{"compound": "bare m-ZrO₂(-111) surface", "system": "surface Zr atom (bonded to 6 O, and to O of the adsorbate; 1.4 Å below the adsorbate-free surface's top heavy atom; one of 3 alike) beside intact adsorbed dicobalt hexacarbonyl tert-butylacetylene, coverage = 0.75/nm2", "method": "r2SCAN on r2SCAN+rVV10 geometries", "remark": "at best metastable, as a reacted form is lower", "initial-state Bader charge of Zr (no core hole) [e]": 2.65}